Calculated properties

[r²SCAN] VMoO2 (#7), molybdenum 3d core state, reference: molybdenum, in space group 229: binding energy with respect to E_F = 227.47 eV, binding energy shift ΔE_B = -0.43 eV, initial-state contribution to the binding energy shift = -0.48 eV, final-state screening contribution to the chemical shift = 0.05 eV
[r²SCAN+rVV10 and r²SCAN] Sn2Sb2Te5 (#164): Fröhlich polaron coupling constant for holes = 0.178, hole polaron binding energy = 2.5 meV, polaron-renormalized hole effective mass = 0.084 mₑ, mean LO phonon frequency ω_LO = 14 meV
[r²SCAN] Ca2MgCrN4 (#31): closest Cr–N contact distance = 1.70 Å, closest Mg–N contact distance = 2.02 Å, closest Ca–N contact distance = 2.25 Å
[r²SCAN] ordered Cr2Se1.5S1.5 (#146) (remark: without LO-TO splitting): highest Γ-point phonon frequency = 341 cm-1